DFT results

[HSE06 hybrid DFT] tetragonal MnCu5Al in P4/mmm, no. 123, keeping the MnAu5Al lattice: calculated band gap = 0.00 eV
[LDA (VWN)] rhombohedral Ta5CN4 in R-3m, no. 166, under 6 GPa pressure: calculated band gap = 0.00 eV
[HSEsol] cubic CO2 in Pa-3, no. 205, under 2 GPa pressure: calculated band gap = 8.67 eV
[HSE06 hybrid DFT] LiPd2Sb in Fm-3m: calculated band gap = 0.00 eV